Simulation summary

DD-RSH-CAM with spin-orbit coupling gives CaB2Se4 (#66) an offset of the lowest direct gap above the band gap calculated with DD-RSH-CAM of 0.04 eV.
DFT (PBE) predicts that NaLi(BF4)2 (#164) has a magnetic moment per atom of 0.00 Bohr magnetons per atom.
DFT (r2SCAN) gives alpha-ThSi2 a formation energy per atom of -0.61 eV atom⁻¹. As measured, it has a formation enthalpy of -42 kcal/mol (Cc (tetragonal, α), 298 K).
DFT (r2SCAN) predicts that KSrNbTcO6 (#99) has a V/N of 12.6 Å³ per atom.